Ru2Al3 [No. 139], iridium diffusion by exchange with a vacancy, substituting for Ru, as a complex with a vacant Ru site
functional: r2SCAN
magnetic moment of the iridium atom in the minimum-energy configuration: 0 μB
ΔV_rel (ground state): -1.4 Å^3
shortest Ir–Al interatomic distance in the most stable configuration: 2.50 angstrom
shortest Ir–Ru interatomic distance in the most stable configuration: 3.00 angstrom

Ti2N [No. 136], Ir_Ti center
functional: r2SCAN
atomic magnetic moment of iridium: 0 μB
relaxation volume ΔV_rel: -1.5 Å^3
d_min(Ir-N): 2.03 angstrom